DFT results

According to r2SCAN, orthorhombic Al3 V13 (space group Amm2) has a μ_0M of 0.058 T and an electron spin polarisation at ε_F of -9 %.
According to r2SCAN, monoclinic Ag1 Li2 Np1 S4 (space group P2/m) has a μ_0M of 0.15 T and an electron spin polarisation at ε_F of 58 %.
At the r2SCAN level, rhombohedral O12 Pa1 Y6 (space group R-3) shows a μ_0M of 0.043 T and an electron spin polarisation at ε_F of -95 %.
At the r2SCAN level, Mn2Co (space group Imma) shows a μ_0M of 1.53 T and an electron spin polarisation at ε_F of 32 %.